First-principles data

Y$_3$Cu$_2$Ga$_7$ (space group R$\bar{3}$m, #166), neutral gallium vacancy defect (6-fold site), 48-atom cell, chemical potentials of the pure elements
functional: PET-OMAD-S (machine-learned potential)
formation energy: 1.29 eV

ScInSe$_2$ (space group R3m, #160)
functional: r2SCAN meta-GGA
mean atomic volume: 25.6 Å3/atom

LaNbMnGe$_2$ (space group I$\bar{4}$m2, #119), (100) slab, 8.1 Å thick film
functional: PBEsol+DMFT
maximum dynamically screened moment of a d shell in the paramagnetic state: 3.375 μB
largest unscreened (instantaneous) d-shell local moment: 3.554 μB

V$_3$Ir$_4$Al$_8$ (space group Pm$\bar{3}$m, #221), neutral vanadium vacancy defect, 30-atom cell, chemical potentials of the pure elements
functional: DFT (PBEsol)
formation energy: 0.04 eV

MgCoGa$_2$, (010) slab, thickness t ≈ 7 Å (ordered-cell indices), Al substitution at the outermost Ga sites
functional: DFT-LDA
computed band gap: 0.00 eV

BaCaCdSb$_2$ (space group Cmc2$_1$, #36), (100) slab, 9.4 Å thick film
functional: r2SCAN+D3(BJ)-ATM
remark: doubtful: it includes the strain energy of another functional's geometry
surface energy: 0.81 J/m2

La$_3$Au$_2$Si$_4$ (space group C2/m, #12), (110) slab, 7.9 Å thick film
functional: WC
mean density of states in a window of roughly ±0.2 eV centred on E$_F$: 0.425 states/eV per atom

Cd5HgS4Te2 (space group P1)
functional: r2SCAN meta-GGA
a: 4.322 Å
b lattice parameter: 7.496 Å
cell length c: 11.41 Å

Sc$_2$IrPt (space group P4/mmm, #123), (110) slab, 4.5 Å thick film
functional: N12
E$_{vac}$ − E$_F$: 3.37 eV

In2Te3, Al substituting for In (site 1 of 2) in a sheet, 1 in 14
functional: DFT (PBEsol)
remark: doubtful: the result may have an error that comes from the set-up or the analysis
substitution energy: 0.22 eV

MnRhSi (space group Pnma, #62), iridium substituting for rhodium, 1-in-8 replacement
functional: DFT (PBEsol)
substitution energy: 0.16 eV

Na$_4$AgI$_5$ (space group R$\bar{3}$m, #166), (11$\bar{2}$0) slab, 4.5 Å thick film
functional: HSE12
computed band gap: 4.20 eV